First-principles data

formula, symmetry, system, method, remark, result
chalcopyrite AgInS2, I-42d, "Zr substituting for Ag, 1 in 10", AM05, "doubtful: the moment doesn't fit the electron count, so bands are partly filled on this k-mesh", cell spin magnetic moment 2.041 Bohr magnetons; largest atomic spin magnetic moment 0.873 Bohr magnetons
magnesium zinc oxide MgZnO2, #10, "neutral F_i, 32-atom cell", DFT-PBEsol, doubtful, cell spin magnetic moment 0.500 Bohr magnetons; largest atomic spin magnetic moment 0.210 Bohr magnetons
chalcopyrite CdSnAs2, #122, "Gd_Cd, 1 in 8", DFT-PBEsol, doubtful, cell spin magnetic moment 6.893 Bohr magnetons; largest atomic spin magnetic moment 6.865 Bohr magnetons
wolframite-type NiMoO4, #13, "Rh_Mo, 1 in 8", DFT-PBEsol, "not the ground state; doubtful: the moment doesn't fit the electron count, so bands are partly filled on this k-mesh", cell spin magnetic moment 14.89 Bohr magnetons; largest atomic spin magnetic moment 1.430 Bohr magnetons
Mn-Be-Sn compound Mn4BeSn7, #44, far pair, hybrid DFT (HSE06), doubtful, cell spin magnetic moment 26.87 Bohr magnetons
β-TaNO, -, "In_Ta, 1 in 8", DFT-PBEsol, "doubtful: the moment doesn't fit the electron count, so bands are partly filled on this k-mesh", cell spin magnetic moment 1.767 Bohr magnetons; largest atomic spin magnetic moment 0.293 Bohr magnetons
calcium silver sulfide CaAg2S2, #164, "Hg_Ag, 1 in 18", r²SCAN+D3(BJ), -, cell spin magnetic moment 0.926 Bohr magnetons; largest atomic spin magnetic moment 0.192 Bohr magnetons
nickel bismuth fluoride NiBiF5, #15, "O_F (site 1 of 3), 1 in 20", DFT (r2SCAN), not the ground state, cell spin magnetic moment 9 Bohr magnetons; largest atomic spin magnetic moment 1.902 Bohr magnetons
SiC, #156, "Re_Si (site 1 of 5), 1 in 20", AM05, doubtful, cell spin magnetic moment 0.000 Bohr magnetons; largest atomic spin magnetic moment 0.000 Bohr magnetons
SrCaNF, #160, "S_F, 1 in 13", DFT (r2SCAN), -, cell spin magnetic moment 1 Bohr magnetons; largest atomic spin magnetic moment 0.133 Bohr magnetons
BiAlO3, P4mm, "Ti substituting for Al, 1 in 8", DFT (LDA), "doubtful: the moment doesn't fit the electron count, so bands are partly filled on this k-mesh", cell spin magnetic moment 0.511 Bohr magnetons; largest atomic spin magnetic moment 0.447 Bohr magnetons
potassium barium bismuth oxide KBa2BiO5, #71, "N_O (next to 1 Bi), 1 in 20", DFT-PBEsol, -, cell spin magnetic moment 1 Bohr magnetons; largest atomic spin magnetic moment 0.680 Bohr magnetons
ecandrewsite (ZnTiO3), -, "vanadium-on-Zn substitution, 25% V", DFT (r2SCAN), -, cell spin magnetic moment 3 Bohr magnetons; largest atomic spin magnetic moment 2.086 Bohr magnetons
Fr2HCl, R-3m, "Ba substituting for Fr, 1 in 14", DSH, doubtful, cell spin magnetic moment 1 Bohr magnetons
ZnS, P3m1, "Si substituting for S (site 6 of 8), 1 in 24", SOGGA, doubtful, cell spin magnetic moment 0.167 Bohr magnetons; largest atomic spin magnetic moment 0.031 Bohr magnetons
wolframite-type MgWO4, #13, "Bi_W, 1 in 8", DFT-PBEsol, -, cell spin magnetic moment 1 Bohr magnetons; largest atomic spin magnetic moment 0.244 Bohr magnetons
zinc telluride ZnTe, #181, "Ga_Zn, 1 in 12", WC, doubtful, cell spin magnetic moment 0.000 Bohr magnetons; largest atomic spin magnetic moment 0.000 Bohr magnetons
monoclinic WO3, #14, "La_W (site 2 of 2), 1 in 8", DFT-PBEsol, -, cell spin magnetic moment 1 Bohr magnetons; largest atomic spin magnetic moment 0.740 Bohr magnetons
rubidium nickel sulfide Rb2NiS2, #71, "As_S, 25% As", DFT (LDA), -, cell spin magnetic moment 1 Bohr magnetons; largest atomic spin magnetic moment 0.331 Bohr magnetons
Ca6ZrSe8, Fm-3m, "neutral H interstitial, 30-atom cell", DFT (LDA), doubtful, cell spin magnetic moment 0.000 Bohr magnetons; largest atomic spin magnetic moment 0.000 Bohr magnetons
barium titanium tin oxide Ba2TiSnO6, #25, "P_O (site 1 of 5), 1 in 24", MS-PBEl, -, cell spin magnetic moment 1 Bohr magnetons; largest atomic spin magnetic moment 0.342 Bohr magnetons
β-MnO2, -, "Fe_Mn, 1 in 8", hybrid DFT (HSE06), -, cell spin magnetic moment 1 Bohr magnetons; largest atomic spin magnetic moment 2.547 Bohr magnetons
BaCaMn2O5, P4/mmm, "Y substituting for Ca, 1 in 4", hybrid DFT (HSE06), not the ground state, cell spin magnetic moment 33 Bohr magnetons; largest atomic spin magnetic moment 3.588 Bohr magnetons
yttrium nickel antimonide Y6NiSb2, #189, "neutral Y_i, 27-atom cell", HISS, doubtful, cell spin magnetic moment 6.258 Bohr magnetons